DFT results

Within HSE06, a neutral Hg vacancy in CsNaHgTe2 (I-4m2) (45-atom cell, from the pure elements) (remark: doubtful: it includes the strain energy of another functional's geometry) is found to have a formation energy of 2.36 eV. Substitutional Cu on the Zn site in rhombohedral Sn4ZnRh2 (R-3m) (1 in 4) was studied in r2SCAN, where its lattice parameter a equals 4.301 angstrom, its cell parameter along the c axis equals 26.98 angstrom, its average distance from the impurity site to the 2 nearest atoms equals 2.687 angstrom and its change in cell volume per atom equals -1.036 %.